| formula | symmetry | system | theory | remark | result |
|---|---|---|---|---|---|
| Ag6GaBi | Pmm2 | under biaxial strain of -1.5% in the (001) plane | DFT-PBE | - | density of states within about 0.2 eV of the Fermi level 0.305 states/eV per atom; mean in-plane stress, positive in tension -1.349 GPa |
| cubic magnesium stannide | - | - | DFT (LDA) | doubtful | density of states within about 0.2 eV of the Fermi level 0.074 states/eV per atom |
| AlBAs2 | P-3m1 | - | DFT-r2SCAN | - | density of states within about 0.2 eV of the Fermi level 0.351 states/eV per atom |
| Hf3Te4 | R-3m | under biaxial strain of +1.5% in the (0001) plane | DFT-r2SCAN | - | density of states within about 0.2 eV of the Fermi level 0.683 states/eV per atom |
| SnGa | Aem2 | - | revPBE | - | density of states within about 0.2 eV of the Fermi level 0.425 states/eV per atom |
| HfSi2CGe2 | P3m1 | - | revTPSS | - | density of states within about 0.2 eV of the Fermi level 0.416 states/eV per atom |
| CsCl-type PdAl | - | - | DFT-PBE | - | density of states within about 0.2 eV of the Fermi level 0.321 states/eV per atom; mean Fermi velocity 10.43 10⁵ m/s |
| ReCl6 | R-3 | at 6 GPa | DFT-r2SCAN | - | density of states within about 0.2 eV of the Fermi level 0.392 states/eV per atom; spin polarisation near the Fermi level 98.67 %; largest spin moment on one atom 0.941 μB |